| formula | space group | system | theory | remark | result |
|---|---|---|---|---|---|
| amorphous SiO2 slab bearing 4.1 OH per square nanometer of surface | - | band of the O-H stretch of OH bonded to Si (2 modes per cell) at the reacting site before the step O-H* + SiMe3(OEt) → O-SiMe2(OEt)* + CH4, 1.5 nm² supercell | rev-vdW-DF2 | not checked against measurements; one small patch, and a learned potential made the glass | infrared intensity (per cell, field normal to the surface) 60 km/mol |
| CuAl2 | I4/mcm, no. 140 | vacancy-mediated vanadium diffusion, substitutional on the Al site, paired with an Al vacancy, chemical potentials limited by the elemental phases or spontaneous vacancy formation, competing compounds neglected | r²SCAN | this method missed its lab check; an upper bound; diffusion in real samples may be far faster | activation energy of diffusion with equilibrium vacancies (Cu-rich) 1.77 eV; activation energy of diffusion with equilibrium vacancies (Al-rich) 2.01 eV |
| O penetration into RuAl(110) (Al/Ru termination) | - | O overlayer of areal density 10.5 nm⁻² (8 atoms per cell), most weakly held atom penetrating from its optimal site no more than 2.15 Å beneath the surface to its optimal site 2.15 to 4.3 Å beneath it, remainder left adsorbed | BEEF-vdW + harmonic transition-state theory on rescaled rev-vdW-DF2 geometries and vibrations | not checked against measurements | log10 of the rate constant in s⁻¹ (200 °C) -6.5; log10 of the rate constant in s⁻¹ (300 °C) -3.1; log10 of the rate constant in s⁻¹ (400 °C) -0.7 |
| amorphous Ru60Al15C25 (a-Ru60Al15C25) | - | liquid-quenched, without atomic vibrations | PBEsol + Kubo-Greenwood | the same calculation in r2SCAN missed its lab check on glasses; some light atoms bonded to each other; not fully relaxed; a learned potential made the glass | residual resistivity 167 μΩ cm |
| InCl2⁻ formation by dissociative electron attachment to gas-phase InCl2(hmds), with neutral hmds as co-fragment | - | hmds: bis(trimethylsilyl)amido | ωB97M-V//ωB97X-D3(BJ) | not checked against measurements | thermochemical threshold energy at 0 K 0.05 eV |
| gaseous Nb(O)H2 | - | name: dihydridooxoniobium | G0W0@ωB97X-D3(BJ)//ωB97X-D3(BJ) | not checked against measurements | binding energy of occupied level 1 (counted from the highest, with levels of like energy grouped) 8.4 eV; binding energy of occupied level 2 (counted from the highest, with levels of like energy grouped) 10.9 eV; binding energy of occupied level 3 (counted from the highest, with levels of like energy grouped) 11.3 eV; binding energy of occupied level 4 (counted from the highest, with levels of like energy grouped) 11.4 eV; binding energy of occupied level 5 (counted from the highest, with levels of like energy grouped) 12.9 eV; binding energy of occupied level 6 (counted from the highest, with levels of like energy grouped) 13.0 eV |
| a-InGaZnO4 (low density, 4.75 g/cc) | - | O atom (of those within 4 Å) whose 1s level changes most at an O vacancy (charge +2) | LAK with a full core hole on r2SCAN geometries | such values missed their lab check; a learned potential made the glass; some sites aren't minima in HSE06; some sites include a lasting rearrangement of the glass | scatter (1σ) of the shift of the centroid of the O K-edge absorption (over 36 sites) 0.22 eV; shift of the centroid of the O K-edge absorption (relative to the same atom without the defect, mean over the 3 sites where it's bonded to 2 Ga and 1 Zn) -0.01 eV; shift of the centroid of the O K-edge absorption (relative to the same atom without the defect, mean over the 5 sites where it's bonded to 2 In and 1 Ga) -0.04 eV; shift of the centroid of the O K-edge absorption (relative to the same atom without the defect, mean over the 3 sites where it's bonded to 3 In and 1 Zn) -0.26 eV; shift of the centroid of the O K-edge absorption (relative to the same atom without the defect, mean over the 6 sites where it's bonded to 1 In and 2 Ga) -0.12 eV; shift of the centroid of the O K-edge absorption (relative to the same atom without the defect, mean over the 5 sites where it's bonded to 1 In, 1 Ga and 1 Zn) -0.10 eV |
| slab of Si(110) whose top-layer atoms are each capped with one F | - | etch step (*Si)(*SiF)2SiF + NH3(g) → (*Si)(*SiF)2Si(NH2) + HF(g) (NH3 replacing F), 1.25 nm² supercell | rev-vdW-DF2//r2SCAN+rVV10 | not checked against measurements | adsorption energy before reaction (negative if bound) -0.70 eV; reaction energy (from the separated reactants to the separated products) 0.43 eV; reaction energy (from the separated reactants to the adsorbed products, before desorption) 0.11 eV; desorption energy of the gaseous product 0.32 eV |
| amorphous HfO2 with 6.7 OH groups per square nanometer | - | reaction O-H* + Ta(NtBu)(NEt2)3 → O-Ta(NtBu)(NEt2)2* + HNEt2 (first ligand exchange), surface cell area 1.19 nm² | r2SCAN+rVV10 | one patch of a glass that a learned potential made; other bonds change too | zero-point correction to the reaction energy (from the separated reactants to the separated products) 0.04 eV |
| ordered Hf0.5Zr0.5O2 | Pc, no. 7 | Pt replacing Hf, polar orthorhombic phase, Hf and Zr in alternate (001) planes, charge -3, spin 1/2, about C1 symmetry, nucleus: Pt with 3 O at 2.00 to 2.26 Å, 1 Zr at 2.77 Å and 1 Hf at 2.94 Å, part of the defect and with the most spin | HSE06 | transition-metal guests' couplings missed their lab check; this charge is never the stable one; much of the isotropic part may be the PAW potential's error; the orbital term is left out, and may be large | isotropic ¹⁹⁵Pt hyperfine coupling a 3313 MHz |
| dissociation of adsorbed SiH2I2 into adsorbed SiHI2 and H on the Si-terminated C54-TiSi2(111) surface precovered with 4.4 CH3CH(CH3)O/nm² | - | 1.36 nm² surface supercell | rev-vdW-DF2 | not checked against measurements; the surface itself rearranges; the layer rearranges into a lower form than its reference; an adsorbed state may be short-lived; the layer rearranges into a higher form than its reference, and a lower one may exist; the layer has a lower arrangement that the search missed; the search may have missed a lower arrangement of the layer | reaction energy (each species adsorbed separately) 0.61 eV |
| first transition state in the aqueous cleavage of the Ge-F bond of Ge(OH)3-F by HF2⁻ | - | 3 further explicit waters, etchant at 1 mol/L, associative path; at this point: Ge-F forms and H transfer | ωB97M-V/SMD//B3LYP-D4 | - | Ge-F Wiberg bond order (bond to the leaving group) 0.58; intrinsic atomic orbital charge on the central Ge 1.81 e; intrinsic atomic orbital charge on the leaving F -0.60 e; Ge-F Wiberg bond order (forming bond) 0.10 |
| rhombohedral Sb2Te3 | R-3m | interstitial Ni, in the growth that favours it most, with chemical potentials relative to the elements of -0.5 eV for Ni | r2SCAN+rVV10 with HSE06 band edges | an unsure finite-size correction; a lower state may be missing; not checked against measurements | formation energy with Fermi level at valence band top (charge +1) 1.39 eV; formation energy with Fermi level at valence band top (charge 0) 1.25 eV; formation energy with Fermi level in mid gap 1.25 eV |
| a-In–Ga–Zn–O with cation ratio In:Ga:Zn = 4:1:1 | - | H atom (neighbours Zn at 1.64 Å (which has 3 O), In at 1.95 Å (5 O); nearest O at 2.35 and 2.77 Å) at an O vacancy with one H 2.6 Å away (charge -1; as H on metal; the missing O was bonded to 3 In and 1 Zn; the metals nearest to the vacant site are Ga at 1.7 Å, In at 1.7 Å, In at 2.5 Å, In at 2.9 Å and Zn at 3.2 Å) | r²SCAN | such values missed their lab check, which had only other elements; a learned potential made the glass; metals trap two of the electrons, and in HSE06 such forms are almost never as stable as charge +1 | quadrupole coupling C_Q of ²H 0.068 MHz; field-gradient asymmetry η 0.18 |
| Ti | P6_3/mmc, no. 194 | Os substituting for Ti at the I2 intrinsic stacking fault on (0001) | RPBE on r2SCAN geometries | not checked against measurements; a lower structure may be missing | segregation energy (on the site nearest the fault plane, negative if bound) 0.007 eV; segregation energy (on the lowest site near the fault, negative if bound) -0.155 eV |
| initially bare Al(100), then modified (added F: 6.3 per nm²) | - | recoil ejection of F from the surface, kick along the outward normal to the F atom, which has 1 F-Al bond to the surface and is outermost, 1.27 nm² cell at 0 K | r2SCAN molecular dynamics | this method missed its lab check on differences between elements' cohesive energies; from the kinematics of one elastic head-on hit from behind, so not a sputtering threshold | minimum He ion energy to give the threshold recoil 14.0 eV; minimum Ne ion energy to give the threshold recoil 8.04 eV; minimum Ar ion energy to give the threshold recoil 9.19 eV; minimum Kr ion energy to give the threshold recoil 13.3 eV; minimum Xe ion energy to give the threshold recoil 18.2 eV; minimum electron energy to give the threshold recoil 65.4 keV |
| cubic BAs | F-43m, no. 216 | Bi replacing B, total magnetic moment 1 μB for q = +1 and 0 μB for q = 0 | HSE06 | such values missed their lab check | relaxation energy (charge +1, from the geometry of charge 0) 0.24 eV; Huang Rhys factor (charge +1, from the geometry of charge 0) 26; effective phonon energy (charge +1, along the +1/0 configuration coordinate) 9 meV; relaxation energy (charge 0, from the geometry of charge +1) 0.10 eV; Huang Rhys factor (charge 0, from the geometry of charge +1) 11; effective phonon energy (charge 0, along the +1/0 configuration coordinate) 9 meV |
| clean Co(0001) surface | - | surface Co atom (bonded to 9 Co, and to Co of the adsorbate; level with the adsorbate-free surface's top heavy atom; one of 3 alike) beside the adsorbed product of the step Co(C5H5)(CO)* → Co(C5H5)* + CO* (earlier: CoCp(CO)2 dissociates at its bond to CO), coverage 1.19 × 10¹⁴ cm⁻² | PBEsol ΔSCF on r2SCAN+rVV10 geometries | its lab check passed, but had no case like this; its calibration, in a metal, may not carry over; the product may have lower forms; about the mean of a spin-split line | core-level Co 2p3/2 binding energy (from the Fermi level, calibrated to one measured line) 778.34 eV |
| 4H-SiC | - | Pd replacing Si, 4H polytype, charge -1, spin 3/2, on the hexagonal site of Si, about C3v symmetry, nucleus: Si with 4 C at 1.87 to 1.89 Å, 6.18 Å from the atom with the most spin, mean of 3 alike | DD-PBE0 on HSE06 geometries | - | net spin on the atom (in its Voronoi cell) 0.004 electrons |
| TiN | - | - | r2SCAN + Boltzmann transport | this method missed its lab check | phonon-limited resistivity at 295 K 16.4 μΩ cm; phonon-limited resistivity at 373 K 22.2 μΩ cm |
| amorphous In-Zn oxide (In:Zn = 5:1) | - | In atom (bonded to 6 O; 3.79 Å from the defect) at an O vacancy holding two H (charge 0; as two H on metals; the missing O was bonded to 2 In and 1 Zn; nearest metals Zn at 1.9 Å, In at 2.2 Å, In at 2.4 Å, Zn at 3.2 Å and In at 3.4 Å) | HSE06 on r2SCAN geometries | such values missed their lab check, which had only other elements; a learned potential made the glass; the structure isn't a minimum in HSE06 | quadrupole coupling C_Q of ¹¹⁵In 217 MHz |
| amorphous GaZnO_x (Ga/Zn = 2/1) | - | O atom (bonded to 2 Ga and 1 Zn; 3.26 Å from the defect) at an O vacancy (charge +2; the missing O was bonded to 2 Ga and 1 Zn; nearest metals Ga at 1.9 Å, Ga at 2.0 Å, Zn at 2.0 Å, Zn at 3.2 Å and Ga at 3.3 Å) | LAK on r2SCAN geometries | such values missed their lab check; a learned potential made the glass; includes a lasting rearrangement of the glass | quadrupole coupling C_Q of ¹⁷O 4.46 MHz |
| a-In–Ga–Zn–O with cation ratio In:Ga:Zn = 2:1:3 | - | Zn atom (bonded to 4 O; 2.87 Å from the defect) at an O vacancy holding two H (charge 0; as two H on metals; the missing O was bonded to 3 In and 1 Zn; nearest metals In at 2.0 Å, In at 2.1 Å, Zn at 2.5 Å, In at 2.6 Å and Zn at 3.2 Å) | r²SCAN | such values missed their lab check; a learned potential made the glass; the sign means little, as η is near 1 | quadrupole coupling C_Q of ⁶⁷Zn 25.3 MHz; field-gradient asymmetry η 0.90 |
| tetragonal rutile SnO2 | - | diffusion of interstitial Au, path: the lowest for long-range travel along one line, charge +1 | r²SCAN | not checked against measurements | lowest principal value of the saddle's elastic dipole less the ground state's orientation average (positive if it expands the crystal) -4.2 eV; middle principal value of the saddle's elastic dipole less the ground state's orientation average (positive if it expands the crystal) -4.2 eV; highest principal value of the saddle's elastic dipole less the ground state's orientation average (positive if it expands the crystal) -0.9 eV |
| Br + SiH3N(CH3)2 → HBr + SiH2N(CH3)2 (abstraction, gas phase) | - | - | r2SCAN-D4//ωB97X-D3(BJ) | - | reaction enthalpy at 298 K -12.3 kJ/mol |
| cyclo[C(CH3)(SiI)CHCHCHCH]* splitting into cyclo[C(CH3)(Si)CHCHCHCH]* and I* on Si-terminated HfSi(210) (lattice axes b < c < a) | - | - | harmonic transition-state theory on r2SCAN+rVV10//rev-vdW-DF2 | the same calculation in rev-vdW-DF2 missed its lab check on barriers; no saddle, as the path falls straight to the products | log10 of the forward rate constant in s⁻¹ (200 °C) 9.5; log10 of the forward rate constant in s⁻¹ (300 °C) 10.0; log10 of the forward rate constant in s⁻¹ (400 °C) 10.4; log10 of the backward rate constant in s⁻¹ (300 °C, per site at unit coverages) 11.6 |
| the aqueous cleavage of the Si-Cl bond of Si(SiH3)3-Cl (a cluster model of silicon after a halogen's etch) by OH⁻ | - | 2 further explicit waters, etchant at 1 mol/L, direct path with no adduct | ωB97M-V/SMD//B3LYP-D4 | this method missed its lab check; rough, as its top isn't a saddle | gas-phase electronic part of the Gibbs energy barrier at 25 °C -81.3 kJ/mol; continuum solvation part of the Gibbs energy barrier at 25 °C 59.3 kJ/mol; zero-point part of the Gibbs energy barrier at 25 °C 5.5 kJ/mol; thermal enthalpy part of the Gibbs energy barrier at 25 °C 0.9 kJ/mol; entropic (-TΔS) part of the Gibbs energy barrier at 25 °C 48.4 kJ/mol |
| α-Al2O3(0001) (initially bare) at a coverage of 7.3 HBr/nm² | - | reaction HBr(g) → HBr(surface, split or whole), surface unit cell of 1.37 nm² | r2SCAN+rVV10 | not checked against measurements; a rebuilt layer, which a real surface needn't reach | mean reaction energy (from 5.1 per nm² up to this coverage) -0.34 eV |
| GB diffusion of N in the Σ5 (210)[001] symmetric tilt GB of fcc Au | - | - | PBEsol | the same calculation in r2SCAN missed its lab check | segregation energy from its most stable site in bulk Au (negative if bound) -0.73 eV |
| reaction Ru(dmpd)2* → Ru(CH3C(CH)CHC(CH2)CH3)(dmpd)* + H* on Ru(0001) | - | dmpd: 2,4-dimethylpentadienyl | optB88-vdW//rev-vdW-DF2 | the same calculation in rev-vdW-DF2 missed its lab check | activation barrier from the adsorbed reactant 0.29 eV; energy of the transition state relative to the gas-phase reactant -1.13 eV |
| antipolar orthorhombic Pbca Hf0.75Zr0.25O2 with a barium cation fraction of 3.12% and a compensating oxygen-vacancy concentration of 1.56% of O sites | - | unstressed, disorder represented by a single Hf23Zr8BaO63 quasirandom cell | HSE06 on r2SCAN+rVV10 geometries | not checked against measurements | calculated band gap (counting any defect levels) 5.7 eV |
| V_N near the Si2N2O/Si(001) interface | - | distance to interface 1 = 0.4 Å, in a-Si2N2O, Si coordination number 3 | r²SCAN | one site in one model; one charge is only metastable; the same calculation in HSE06 missed its lab check | transition level above valence band of Si (+1/0) 1.24 eV; transition level above valence band of Si (+1/-1) 0.99 eV |